DFT results

PBEsol predicts that Sc3InN4 [Pm-3m, #221] has a density of 5.511 g cm⁻³, a mean NN distance of 2.258 Å, an a of 4.516 Å and an average Sc-site bond length (6 nearest neighbors) of 2.258 Å.
PBE gives Mo6GaAs [Pm-3, #200] a density of 9.802 g cm⁻³, a mean NN distance of 2.553 Å, an a of 4.960 Å and an average Ga-site bond length (12 nearest neighbors) of 2.773 Å.
PBEsol gives Pb2HgGa2O6 [R-3m] a density of 7.664 g cm⁻³, a mean NN distance of 1.938 Å, an a of 5.920 Å, a cell length c of 18.21 Å and an average Pb-site bond length (3 nearest neighbors) of 2.340 Å.
Experimentally, CoAl (Pm-3m) has a density of 6.04 g/cm³ (cubic, theoretical density) and a = 2.857 Å (CsCl type). PBE predicts that B2 CoAl has a density of 6.169 g cm⁻³, a mean NN distance of 2.467 Å, an a of 2.849 Å and an average Co-site bond length (8 nearest neighbors) of 2.467 Å.
PBEsol gives GaScO3 [Cm, #8] a density of 4.829 g cm⁻³, a mean NN distance of 1.944 Å, an a of 11.78 Å, a unit-cell edge length b of 3.090 Å, a cell length c of 6.416 Å and a β angle of the conventional unit cell of 106.7 °.
r2SCAN predicts that TiTaNb2Ru8 [R3m, #160] has a density of 11.04 g cm⁻³, a mean NN distance of 2.673 Å, an a of 5.069 Å, a cell length c of 24.82 Å and an average Ru-site bond length (6 nearest neighbors) of 2.534 Å.
PBEsol predicts that Gd2SiWO8 [I-4] has a density of 7.634 g cm⁻³, a mean NN distance of 1.835 Å, an a of 5.078 Å, a cell length c of 11.04 Å and an average W-site bond length (4 nearest neighbors) of 1.803 Å.
PBE gives Ga3PAsSb [Cm, #8] a density of 4.909 g cm⁻³, a mean NN distance of 2.468 Å, an a of 13.62 Å, a unit-cell edge length b of 4.121 Å, a cell length c of 11.63 Å and a β angle of the conventional unit cell of 115.1 °.